- ordered W0.75Mo0.25Te2 in Pm: PBE+D3(BJ) density of states within about 0.4 eV of the Fermi energy 0.310 states/eV per atom